Calculated properties

Q: What does PBEsol, Reuss's bound at 300 K give for Al₉Au (space group No. 63)?
A: The Reuss-averaged bulk modulus at 300 K (PBEsol) is 81.7 GPa.

Q: What does PBEsol, Reuss's bound at 300 K give for BiNNd₂ (space group No. 129)?
A: The Reuss-averaged bulk modulus at 300 K (PBEsol) is 63 GPa.

Task: estimate the PBEsol, Reuss's bound at 300 K result for Mo₃P₅ (space group No. 187).
Answer: Reuss-averaged bulk modulus at 300 K (PBEsol) 157.6 GPa

Task: estimate the PBEsol, Reuss's bound at 300 K result for PdPrZn₄ (space group No. 187).
Answer: Reuss-averaged bulk modulus at 300 K (PBEsol) 92.9 GPa